Mg3Zn4O7 in C2, neutral V(Mg) (site 2 of 2), 28-site supercell | DSH | calculated gap between filled and empty levels 2.303 eV | net spin moment of the cell 2 μB | largest spin moment on one atom 0.798 μB